According to SG4, monoclinic Co2CdGe2 [C2/m] has a near-Fermi-level density of states (DOS, window half-width ≈ 0.4 eV) of 0.915 states/eV per atom.